Q: What does r2SCAN give for Ti diffusion along the Σ3 (111)[1-10] symmetric tilt grain boundary in bcc W (remark: this method missed its lab check)?
A: The segregation energy from the energetically most favorable site in bulk tungsten (negative if exothermic) is 0.07 eV.